Q: What does r2SCAN+rVV10 give for amorphous Zn$_{0.52}$Ga$_{0.24}$Al$_{0.17}$Zr$_{0.07}$O$_x$ (remark: a learned potential made the glass; this method failed its lab check; its conductivities tend to be low)?
A: The 100 K thermal conductivity by the Allen-Feldman (AF) method is 0.455 W/(m K), the 150 K thermal conductivity by the Allen-Feldman (AF) method is 0.598 W/(m K), the 200 K thermal conductivity by the Allen-Feldman (AF) method is 0.694 W/(m K), the 250 K thermal conductivity by the Allen-Feldman (AF) method is 0.761 W/(m K), the 400 K thermal conductivity by the Allen-Feldman (AF) method is 0.867 W/(m K) and the 500 K thermal conductivity by the Allen-Feldman (AF) method is 0.899 W/(m K).

Q: What does r2SCAN+rVV10 give for amorphous Si50Ti25Zr25 oxide (remark: a learned potential made the glass; this method failed its lab check; its conductivities tend to be low)?
A: The 600 K thermal conductivity by the Allen-Feldman (AF) method is 0.960 W/(m K).